First-principles data

CrAu2Ni [I-4m2] was studied in r²SCAN, where its net magnetic moment μ equals 0.01 μB/atom.